{"compound": "BiGa2S4", "space_group": "P4/nnc", "method": "r2SCAN+SOC", "intrinsic thermopower at 900 K [uV/K]": 364}
{"compound": "Mg2Ir2AgZn5", "space_group": "P4/mbm", "system": "193Ir Mössbauer resonance", "method": "r²SCAN", "QS(Ir) [mm/s]": -1.68, "EFG tensor eigenvalue Vzz for Ir [×10²¹ V/m²]": -10.7, "asymmetry parameter of the electric field gradient at Ir": 0.37}
{"compound": "SrNb2O4", "space_group": "Pbcm", "method": "r2SCAN+SOC", "intrinsic Seebeck coefficient along the a axis at 600 K [uV/K]": 321, "intrinsic Scc(600 K) [uV/K]": 185}
{"compound": "V2Te2O9", "space_group": "P21/c", "system": "O-site Cl, 4e site, x = 0.19, y = 0.64, z = 0.95, in the growth limit that most favours the defect", "method": "r2SCAN with HSE06 band edges", "remark": "further charges may be stable", "ΔHf (EF = E_VBM + Eg/2) [eV]": 0.76}
{"compound": "NiHf2S4", "space_group": "Cm", "method": "HSE06+SOC", "thermoelectric power of the undoped crystal along its lowest-resistivity direction at 600 K [uV/K]": -103, "thermoelectric power of the undoped crystal along its lowest-resistivity direction at 900 K [uV/K]": -150, "zero-doping Seebeck coefficient at 600 K in the second most conductive principal direction [uV/K]": 102, "zero-doping Seebeck coefficient at 900 K in the second most conductive principal direction [uV/K]": -115, "intrinsic Seebeck coefficient along the least conductive principal axis at 600 K [uV/K]": -180, "intrinsic Seebeck coefficient along the least conductive principal axis at 900 K [uV/K]": 121}
{"compound": "Mg(OH)2 (0001)/TaC (100) interface", "method": "r2SCAN+rVV10", "remark": "an idealized interface; this method failed its lab check", "inverse interfacial capacitance density including ionic relaxation [m²/F]": -5.1, "EOT increase with ions allowed to relax [angstrom]": -1.7}
{"compound": "CuAuZn3", "space_group": "Cmcm", "system": "197Au Mössbauer resonance", "method": "r²SCAN", "QS(Au) [mm/s]": 0.37, "EFG tensor eigenvalue Vzz for Au [×10²¹ V/m²]": 3.50, "asymmetry parameter of the electric field gradient at Au": 0.05}
{"compound": "gadolinium oxide bromide (GdOBr)", "space_group": "P4/nmm", "method": "r2SCAN+SOC", "MAE/V [MJ/m³]": -0.18, "magnetic anisotropy energy (MAE) [meV per magnetic atom]": -0.069}
{"compound": "LaIrSn2", "space_group": "Cmcm", "method": "r²SCAN", "EFG tensor eigenvalue Vzz for Ir [×10²¹ V/m²]": -9.61, "asymmetry parameter of the electric field gradient at Ir": 0.68}
{"compound": "Ruddlesden–Popper Ba3Sn2O7", "system": "Ba-on-Sn antisite", "method": "r2SCAN with HSE06 band edges", "remark": "further charges may be stable", "(2+/+) double donor level above the valence band [eV]": 1.02}
{"compound": "rhombohedral perovskite lanthanum aluminium oxide", "system": "O vacancy defect adjacent to interstitial H", "method": "r²SCAN", "Eb (Vac_O^{2+} + H_i^{+} → (Vac_O–H_i)^{3+}, isolated defects minus complex) [eV]": -0.14}
{"compound": "ZrGeTe3Se", "space_group": "Cmc21", "method": "HSE06+SOC", "intrinsic thermopower at 600 K [uV/K]": -10, "intrinsic thermopower at 900 K [uV/K]": 3}
{"compound": "Y2ScN3", "space_group": "P-3m1", "system": "N vacancy, site 2d at 1/3 2/3 0.85", "method": "DD-RSH-CAM", "(3+/2+) triple donor level above the valence band [eV]": 0.25, "(3+/2+) triple donor level below the conduction band [eV]": 0.74}
{"compound": "Ti4Mn3Ru", "space_group": "P4/mmm", "method": "r2SCAN+SOC", "MAE/V [MJ/m³]": -0.065, "magnetic anisotropy energy (MAE) [meV per magnetic atom]": -0.015}
{"compound": "CoNi5Rh2", "space_group": "I4/mmm", "method": "r2SCAN+SOC", "mL(Rh) with spins along the c direction [μ_B]": 0.065, "orbital moment μL of Rh for spins parallel to the a axis [μ_B]": 0.070}
{"compound": "Na2Ag3OsO6", "space_group": "C2/m", "method": "r²SCAN", "EFG tensor eigenvalue Vzz for Os [×10²¹ V/m²]": -28.9, "asymmetry parameter of the electric field gradient at Os": 0.17}
{"compound": "o-hafnium(IV) oxide", "space_group": "Pca21", "system": "Hf-site W", "method": "r2SCAN with HSE06 band edges", "remark": "further charges may be stable", "ZPL position for hole capture by a center of charge +1 [eV]": 3.11, "reorganization energy for hole capture by the q = +1 defect [eV]": 0.90, "average phonon energy ⟨ħω⟩ for hole trapping at a defect of charge +1 [meV]": 72, "Huang–Rhys factor (lower bound) for hole capture in the +1 charge state": 12.5, "classical barrier for nonradiative hole capture in charge state +1 [eV]": 1.37, "luminescence band maximum for radiative capture of a hole by the defect with charge +1 [eV]": 2.21}
{"compound": "Zr4CoP", "space_group": "P4/mcc", "method": "r²SCAN", "mean spins by Hirshfeld partitioning (Co) [μB]": 0.27}
{"compound": "NbAs2 (20-1)/B4C (010) interface", "method": "r2SCAN+rVV10", "remark": "this method failed a lab check: work of separation", "ideal work of separation [J/m²]": 2.25}
{"compound": "stannic iodate (Sn(IO3)4)", "space_group": "P-1", "system": "Sn-site Nb, atomic chemical potentials pinned by the products of host decomposition", "method": "r2SCAN+rVV10 with HSE06 band edges", "ΔHf (EF = E_VBM + Eg/2) [eV]": 0.74}
{"compound": "L-SbOF", "space_group": "Pnma", "system": "Cl on O's site", "method": "r2SCAN+rVV10 with HSE06 band edges", "remark": "further charges may be stable", "(+/-) transition level above the valence band [eV]": 2.98, "(+/-) transition level below the conduction band [eV]": 1.21}
{"compound": "AlTi4N3", "space_group": "P63/mmc", "method": "HSE06+SOC", "ratio of c-axis electrical conductivity to relaxation time at room temperature without doping [×10¹⁸ per Ω m s]": 86, "ratio of c-axis electrical conductivity to relaxation time at 600 K without doping [×10¹⁸ per Ω m s]": 89, "ratio of c-axis electrical conductivity to relaxation time at 900 K without doping [×10¹⁸ per Ω m s]": 93}
{"compound": "Hf2Pt4Zn3", "space_group": "C2/m", "method": "r²SCAN", "EFG tensor eigenvalue Vzz for Hf [×10²¹ V/m²]": 17.0, "asymmetry parameter of the electric field gradient at Hf": 0.19, "unsigned quadrupole coupling constant (QCC) of Hf [MHz]": 1385, "Hf NQR frequency ν_NQR (highest line) [MHz]": 296}
{"compound": "TiCrGe", "space_group": "I4/mmm", "method": "r2SCAN+SOC", "mL(Cr) with spins along the c direction [μ_B]": -0.012, "orbital moment μL of Cr for spins parallel to the a axis [μ_B]": -0.012}